Simulation summary

compound, space group, theory, density of states within about 0.4 eV of the Fermi level [states/eV per atom]
HfZr2PdNi3Sb4, Pm, r2SCAN meta-GGA, 0.444